formula, system, theory, remark, smallest eigenvalue of the static dielectric tensor, intermediate principal static relative permittivity, ε_static (largest eigenvalue)
a (101) superlattice of rutile TiO2 and HfO2, "1 and 1 cation planes in turn, stress-free, space group Pc, the ideal rutile cell's axes, single domain at 0 K and fixed strain", LDA, "the same calculation in r2SCAN+rVV10 missed its lab check; the cell is polar, so this may be a frozen ferroelectric's response; undoped rutile TiO2 comes out much too soft", 45.8, 52.3, 56.6